rhombohedral Au₄PdY (R3m) by PET-MAD-S 1.6 (machine-learned potential) => shear modulus (Hill average) 44.60 GPa, Young's modulus (Hill average) 120.3 GPa, elastic constant C11 200.1 GPa, elastic constant C12 106.9 GPa, elastic constant C13 94.84 GPa, elastic constant C33 196.6 GPa